Simulation summary

[ωB97X-D3(BJ)] gas-phase reaction Ti(OH)2Cl2 + H2O → Ti(OH)3Cl + HCl: distance between the Ti and Cl atoms of the reacting bond in the first reactant = 2.20 Å, BO_Mayer(Ti–Cl) of the reacting bond in reactant 1 = 1.07, Hirshfeld partial charge on the Ti atom of the first reactant = 0.57 e, r(H-O) for the reacting bond of reactant 2 = 0.96 Å, Mayer bond order (MBO) of the reactive H–O bond in the second reactant = 1.00
[ωB97X-D3(BJ)] the reactant complex of the gas-phase protolysis Ti(CH3)Cl3 + H2O2 → Ti(CH3)(OOH)Cl2 + HCl, singlet: scissile Ti–Cl bond distance = 2.23 Å, Mayer bond order of the Ti–Cl bond broken in the reaction = 0.98, scissile H–O bond distance = 0.98 Å, Mayer bond order of the H–O bond broken in the reaction = 0.93, Ti–O distance (bond formed in the reaction) = 2.29 Å, MBO(Ti–O) for the bond formed during the reaction = 0.32
[ωB97X-D3(BJ)] gas-phase formation of TiH2Cl2 and SiH3Cl from TiHCl3 and SiH4 via ligand exchange: distance between the Ti and Cl atoms of the reacting bond in the first reactant = 2.16 Å, BO_Mayer(Ti–Cl) of the reacting bond in reactant 1 = 1.17, Hirshfeld partial charge on the Ti atom of the first reactant = 0.44 e, r(Si-H) for the reacting bond of reactant 2 = 1.48 Å, Mayer bond order (MBO) of the reactive Si–H bond in the second reactant = 0.96, Si Hirshfeld charge (reactant 2) = 0.29 e
[ωB97X-D3(BJ)] gaseous TiCl4(py), name: tetrachloro(pyridine)titanium: centre-to-ligand Ti–Cl distance = 2.193 Å, R_Ti–N = 2.332 Å, narrowest Cl–Ti–Cl angle = 96 deg, maximum Cl-Ti-Cl angle = 120 deg, smallest Cl–Ti–N valence angle = 83 deg, widest angle at titanium between Ti–Cl and Ti–N bonds = 178 deg